Calculated properties

PBEsol on HSE06 geometries gives the Zn_Ga-Fe_Ga associate in beta-Ga2O3 (charge -1, spin 5/2, on the Ga site with 4 O at a mean 1.84 Å and the Ga site with 6 O at a mean 2.00 Å, about C1 symmetry, nucleus: Fe with 6 O at 1.88 to 2.17 Å, part of the defect and with the most spin) (remark: transition-metal guests' couplings missed their lab check; the orbital term is left out, and may be large) an isotropic ⁵⁷Fe hyperfine coupling constant A_iso of -15.5 MHz and an axial component T of the ⁵⁷Fe hyperfine tensor (A∥ = a_iso + 2T) of 0.15 MHz.